Computed values

| Crystal | Space group | Case | Theory | Remark | Result | lab value |
|---|---|---|---|---|---|---|
| CaRu2O6 | P-31m | neutral Ca antisite on the Ru site, 27 atoms/cell | BLYP | doubtful: a missing or small moment may come from starting with too little spin, or none | net spin magnetization integrated over the cell 0.002 μ_B; largest local spin magnetic moment μ_spin 0.000 μ_B | - |
| ZnInGa | C2/m | (001) surface, 17.9 Å film | r2SCAN meta-GGA | - | E_vac − EF 4.16 eV | - |
| WTe2 | - | Se-on-Te substitution in a sheet, 4.17% Se doping | DFT (PBEsol) | - | CBM depth below vacuum 3.56 eV | - |
| Na4TlI5(010) surface | Immm | 13.2 Å slab | WC | - | CBM depth below vacuum 1.92 eV | - |
| Ni2Ge | P63/mmc | - | DFT (PBEsol) | - | cell length a 3.972 Å; unit cell dimension c 5.014 Å | a = 3.934, c = 5.056 Å (B8_1) |
| MnFePd3Ni3 | P4mm | - | DFT-LDA | - | DOS near EF (about ±0.4 eV) 0.949 states/eV per atom; spin polarization near the Fermi level -26.94 %; largest local spin magnetic moment μ_spin 3.518 μ_B | - |
| SrNiTeO6 | P312 | - | SevenNet-0 (machine-learned potential) | without LO-TO splitting | maximum zone-center phonon frequency (no LO-TO splitting) 623 1/cm | - |
| Y3CuSiS7 | P63 | - | r2SCAN meta-GGA | - | enthalpy of formation -1.80 eV atom⁻¹ | - |